DD-PBE0 on HSE06 geometries predicts that As on Si's site next to a vacancy of C in 4H-SiC in P63mc (4H polytype, charge +2, spin 1/2, on the hexagonal site of C and the hexagonal site of Si, about C3v symmetry, nucleus: C with 3 Si at 1.89 to 1.90 Å and 1 As at 1.95 Å, 1.95 Å from the atom with the most spin, mean of 3 alike) has an isotropic HFCC for ¹³C of 14.1 MHz, an anisotropic ¹³C HFC A_aniso (A∥ = A_iso + 2A_aniso) of 5.14 MHz and a site spin magnetisation (Voronoi-cell integration) of 0.048 electrons.